Simulation summary

r2SCAN+rVV10 with HSE06 band edges predicts that a nickel dopant on a tungsten site (NiW) in 3R-tungsten diselenide (space group R3m, no. 160) has a zero-phonon line energy E_ZPL for capture of an electron by the defect with charge 0 of 0.89 eV, a Franck-Condon shift dFC for capture of an electron by a center of charge 0 of 0.03 eV, a luminescence peak if a centre of charge 0 captures an electron radiatively of 0.86 eV and an emission linewidth at 300 K for electron capture by the 0 charge state of 0.10 eV.

r2SCAN+rVV10 with HSE06 band edges predicts that a selenium vacancy (VSe) in Ag1 In2 P1 Se2 (space group I-4m2, no. 119) (in the growth limit that most favours this defect) has an E_form (EF at midgap) of 1.59 eV.

HSE06 predicts that a lanthanum dopant on a calcium site (LaCa) in zircon-type calcium chromate (remark: further charges may be stable) has a trap level Et − Ev (+/0) of 2.92 eV and a trap depth Ec − Et (+/0) of 0.78 eV.

r2SCAN+rVV10 with HSE06 band edges predicts that Se vacancy in MgZnSe2 (space group Pmn21) (site 2a at 0 0.38 0.26) (remark: further charges may be stable) has a trap level Et − Ev (2+/0) of 1.55 eV, a trap depth Ec − Et (2+/0) of 1.43 eV, a trap level Et − Ev (0/2-) of 2.76 eV and a trap depth Ec − Et (0/2-) of 0.22 eV.